| compound | symmetry | theory | bulk modulus [GPa] |
|---|---|---|---|
| tetragonal SrZnGa3 | I-4m2 | r2SCAN | 60 |
| tetragonal AgNbF6 | P42/mcm | r2SCAN | 41 |
| monoclinic Ba2Ag2Ga3 | C2/m | r2SCAN | 36 |
| NaCl-type ErAs | - | r2SCAN | 86 |
| Bi6HfO8(PO4)2 | C2 | r2SCAN | 60 |
| hexagonal Nb4C2PS | P-6m2 | r2SCAN | 215 |
| tetragonal Ba2CrZrO6 | I4/mmm | r²SCAN+U | 170 |
| cubic La4PtAl12 | Im-3m | r2SCAN | 79 |
| orthorhombic LiAc4CuO8 | Cmmm | r2SCAN | 114 |
| cubic HfRuIrIn | F-43m | r2SCAN | 215 |
| monoclinic Ti6P2N | C2/m | r2SCAN | 171 |
| monoclinic Hg3H2As2O8 | C2/c | r²SCAN+rVV10 | 51 |